Computed values

interface between largely disordered Ca3Ru and a-HfO2, with 4.5 O/nm² at the interface by r2SCAN with HSE06 band edges (remark: a learned potential made the glass; doubtful) -> hole barrier 4.526 eV
Ge0.3125Si0.6875/Ge0.5Si0.5 heterostructure, (001) orientation, at the in-plane lattice constant of Ge0.5Si0.5 by HSE06 + spin-orbit coupling -> electron barrier from the first layer into the second 0.187 eV, hole barrier from the first layer into the second -0.111 eV, calculated first layer's gap 0.893 eV, calculated second layer's gap 0.968 eV
ZnRh2O4(111) [Fd-3m] with an YVO4(110) [I41/amd] overlayer by r2SCAN+rVV10 -> work of separation 1.00 J/m², shortest distance across 2.00 Å, interface dipole 0.65 eV
HfS2(0001) [P-3m1] contacted by C(0001) [P63/mmc] by r2SCAN+rVV10 with HSE06 band edges (remark: this method failed a lab check: a barrier's change between two metals on one substrate) -> electron barrier 0.27 eV, hole barrier 1.58 eV
film of a-Hf0.7Dy0.3O1.85 on 4H-SiC by r2SCAN with hybrid band edges (remark: a learned potential made the glass; this method failed a lab check: barrier for electrons; 4f levels left out) -> electron barrier 0.754 eV
largely disordered Zn on amorphous HfO2 with 4.5 O/nm² between them by DFT-r2SCAN (remark: a learned potential made the glass) -> work function of the parted electrode 4.999 eV
Fe2B(001) [I4/mcm] with a MoB(001) [I41/amd] overlayer by r2SCAN+rVV10 -> work of separation 6.17 J/m², shortest distance across 1.84 Å, contact potential -0.58 eV
AlInN2(010) [Pmc21] [wurtzite (10-10)] with a Ba3SnO(100) [Pm-3m] overlayer by r2SCAN+rVV10 (remark: this method failed a lab check: work of separation) -> work of separation 1.83 J/m²
GaAs(100) [F-43m] with a Ni3Sn4(001) [C2/m] overlayer by r2SCAN+rVV10 (remark: this method failed a lab check: work of separation) -> work of separation 1.67 J/m²
Fm-3m YSe(100) on Fm-3m LuN(100) by r2SCAN+rVV10 (remark: this method failed a lab check: work of separation) -> work of separation 0.90 J/m²
Bi(0001)/monolayer ZrS2 by r2SCAN+rVV10 -> unrelaxed work of separation 0.341 J/m², spacing 3.084 Å, work function of the contact 4.038 eV, change of vacuum level on adding the sheet 1.212 eV
Ta(110) on HfO2(001) (baddeleyite structure) by r2SCAN+rVV10 with HSE06 band edges -> electron barrier 1.39 eV
Pna21 ZnSiN2(100) on C2/c Nb2O5(001) by r2SCAN+rVV10 with HSE06 band edges -> valence offset (film less substrate) 1.59 eV, conduction offset (film less substrate) 2.37 eV
Y5Si3/Si(111) stack, with interfacial Ge by DFT-r2SCAN -> interface energy 0.12 J/m²
Pd2B on H-terminated diamond(001) by DFT-r2SCAN -> interface energy 1.46 J/m²
BaSrTi2O6(110) [I4mm] [perovskite (100)] with a Pd(100) [Fm-3m] overlayer by r2SCAN+rVV10 (remark: this method failed a lab check: work of separation) -> work of separation 1.93 J/m²
Sc in place of Ti at the interface of Ti3SiC2(0001) on 4H-SiC(0001), 3.05×10¹⁴ per cm² by DFT-HSE06 (remark: an idealized interface; the same calculation in r2SCAN failed its lab check on Si and Ge) -> segregation energy (from the interior of Ti3SiC2) 0.10 eV, shift of the electron barrier (doped less clean) 0.13 eV
Ta(111)/monolayer MoS2 by r2SCAN+rVV10 with HSE06 band edges (remark: this method failed a lab check: a barrier's change between two contacts, against spectra) -> electron barrier 0.61 eV, hole barrier 1.468 eV
ScPtSb(100) [F-43m] grown on BaTiO3(100) [Amm2] by r2SCAN+rVV10 with HSE06 band edges -> valence offset (film less substrate) 3.75 eV, conduction offset (film less substrate) 1.01 eV
Ga0.3125Al0.6875As/Al0.5Ga0.5As0.8125P0.1875 heterostructure, (001) orientation, at the in-plane lattice constant of GaAs by HSE06 + spin-orbit coupling -> electron barrier from the first layer into the second -0.002 eV, hole barrier from the first layer into the second -0.040 eV, calculated first layer's gap 1.954 eV, calculated second layer's gap 1.911 eV
GdB6/3C-SiC(110) stack by r2SCAN with HSE06 band edges (remark: this method failed its lab check; 4f levels left out) -> electron barrier 0.46 eV, hole barrier 1.76 eV
film of Pd(111) on ZrO2(001) (tetragonal zirconia type) by r2SCAN+rVV10 (remark: this method failed a lab check: a work of adhesion's change between two substrates) -> work of separation 1.22 J/m², work of adhesion (at most twice the metal's surface energy) 1.22 J/m², contact angle 111 degrees
crystalline MoNbN2 on amorphous Al2O3 with 2 O/nm² between them by DFT-r2SCAN (remark: a learned potential made the glass; this method failed its lab check) -> effective work function 4.685 eV
TiS2(0001) [P-3m1] with a Si2N2O(110) [Cmc21] overlayer by r2SCAN+rVV10 -> work of separation 0.45 J/m², shortest distance across 1.72 Å, interface dipole 0.08 eV
SrGeO3/KNb0.75Sb0.25O3 on SrTiO3(001) by a dielectric-dependent hybrid + spin-orbit coupling -> hole barrier from the first layer into the second 0.575 eV, calculated first layer's gap 2.206 eV, calculated second layer's gap 3.339 eV
Ba4Ta2O9(0001) [P63/m] with a LaH2(111) [Fm-3m] overlayer by r2SCAN+rVV10 (remark: this method failed a lab check: work of separation) -> work of separation 0.48 J/m²
β-Ga0.5Al1.5O3/β-Ga2O3 heterostructure, (001) orientation, at the in-plane lattice constant of β-Al0.75Ga1.25O3 by a dielectric-dependent hybrid + spin-orbit coupling -> electron barrier from the first layer into the second -1.352 eV, calculated first layer's gap 6.831 eV, calculated second layer's gap 5.210 eV
film of Sb(0001) on wurtzite-structured ZnO(11−20) by r2SCAN+rVV10 with HSE06 band edges -> electron barrier 0.53 eV
interface between Al3Sn and a-HfSiO4 by DFT-r2SCAN (remark: a learned potential made the glass) -> work function of the parted electrode 4.225 eV, unrelaxed work of separation 0.931 J/m²
Rb2PbCl6(100) [Fm-3m] with a RuO2(110) [P42/mnm] overlayer by r2SCAN+rVV10 (remark: this method failed a lab check: work of separation) -> work of separation 0.43 J/m²
HfN/BP(001) stack by DFT-r2SCAN -> interface energy 0.63 J/m²
W5Si3/Si(111) stack, with interfacial Ag by r2SCAN with HSE06 band edges (remark: this method failed its lab check) -> electron barrier 0.53 eV, hole barrier 0.59 eV